## Ti8Nb (space group No. 139)
r²SCAN+rVV10 results
net magnetic moment: 0.00 μB per atom

## Sc2Rh3Zn (space group P-3m1)
r²SCAN results
root-mean-square Fermi velocity: 7.29 10⁵ m/s
plasma frequency along a: 4.72 eV
plasma frequency along b: 4.72 eV
plasma frequency along c: 4.46 eV

## Ta2Co (space group I4/mcm), (312) surface, no spin
r²SCAN results
work function: 4.30 eV

## In3AsP2 (space group No. 9)
Boltzmann equation in r²SCAN+rVV10 results
ratio of the lattice thermal conductivity in r2SCAN with dispersion forces at 300 K in the best direction to that in the worst: 1.13
lattice thermal conductivity in r2SCAN with dispersion forces at 300 K in the worst direction: 29.74 W/(m K)
mean width of the phonons, as a share of their frequency, in r2SCAN with dispersion forces at 300 K: 0.7 %
mean lattice thermal conductivity at 300 K by the Boltzmann equation in r2SCAN: 31.44 W/(m K)

## MgZrO3 (space group R3c)
HSE results
remark: with a line 87% as strong at 222 cm⁻¹
frequency of the strongest Raman line in HSE06: 569 cm⁻¹

## ScSe (space group No. 194), (20-21) slab
r²SCAN results
surface energy: 0.94 J/m²

## α-Zn2V2O7
r²SCAN results
Fröhlich coupling α of the holes: 3.33
binding of the holes' large polaron: 238.7 meV
mean energy of the longitudinal polar phonons: 69 meV
electronic permittivity behind the polarons: 4.15
static permittivity behind the polarons: 9.5

## La3Rh2Ge3 (space group No. 63)
r²SCAN results
net magnetic moment: 0.00 μB per atom

## ullmannite-type PdSbSe
r²SCAN results
quadrupole coupling of ¹²¹Sb: 11.46 mm/s

## Sc6AsS3 (space group No. 12)
r²SCAN results
shear modulus: 49 GPa
Young's modulus: 122 GPa

## Ho5SiSe5 (space group C2/m)
r²SCAN with the coupling to phonons results
Sommerfeld coefficient γ in r2SCAN, with any correction for spin-orbit coupling: 5.92 mJ/(mol K²)

## Sr2GeO4 (space group No. 14)
HSE results
theoretical band gap: 5.52 eV

## Pd3S4 (space group No. 166)
phonons alone in r²SCAN, at 300 K results
mean free path of electrons at 300 K in r2SCAN, with any correction for spin-orbit coupling: 5.7 nm
phonon-limited resistivity at 300 K in r2SCAN, with any correction for spin-orbit coupling: 34.59 μΩ cm

## Al8SbAs7 (space group F-43m)
r²SCAN+rVV10 results
theoretical band gap: 1.32 eV

## cubic Pb2ScTaO6 (space group Fm-3m), (210) surface
r²SCAN results
ionization potential: 5.23 eV

## K3BiAs6Se12 (space group P-3)
r²SCAN+rVV10 results
net magnetic moment: 0.00 μB per atom

## YMoO3 (space group No. 62)
Boltzmann equation in the hybrid HSE06 results
share of the lattice thermal conductivity that is tunnelling between modes in HSE06 at 300 K: 22.51 %
mean width of the phonons, as a share of their frequency, in HSE06 at 300 K: 4.4 %

## LiMg6 (space group No. 176)
r²SCAN results
theoretical band gap: 0.00 eV

## cubic ZnS, wavelength: 193
HSE06 with independent particles, at long wavelengths results
long-wave refractive index by independent particles on HSE06's bands: 2.23
long-wave birefringence by independent particles on HSE06's bands: 0.000
observed: refractive index = 2.26 (zincblende, at 3000 nm); ZnS (wurtzite, P63mc): size of the birefringence = 0.02

## PrCuIn (space group No. 189)
r²SCAN+rVV10 results
remark: 4f moments left out
net magnetic moment: 0.00 μB per atom

## delafossite LaCuO2
r²SCAN results
shear modulus: 27 GPa
Young's modulus: 75 GPa

## RhSn (space group P213)
the Boltzmann equation for a metal (r²SCAN, scaled by Ziman's formula, with PBEsol's spin-orbit correction) results
phonon-limited resistivity at 77 K by Ziman's formula in r2SCAN, with any correction for spin-orbit coupling: 8.87 μΩ cm

## Ca2Sn3O8 (space group No. 12)
an optimally tuned hybrid with spin-orbit coupling results
theoretical band gap: 5.32 eV

## SrZn2Sb2 (space group No. 164), (0001) slab
r²SCAN+rVV10 results
surface energy: 0.46 J/m²